Computed values

Crystal  Symmetry  Case  Method  Remark  ¹⁸⁹Os HFC constant a<sub>iso</sub> [MHz]
β-Si<sub>3</sub>N<sub>4</sub>  P6<sub>3</sub>/m  Os<sub>Si</sub> center, charge +2, spin 1, about Cs symmetry, nucleus: Os with 4 N at 1.81 to 1.89 Å, part of the defect and with the most spin  PBEsol on HSE06 geometries  transition-metal guests' couplings missed their lab check; the ground state is unsure; much of the isotropic part may be the PAW potential's error; the PAW potential made test molecules' isotropic parts too large; the orbital term is left out, and may be large; the isotropic part lacks core polarization  -149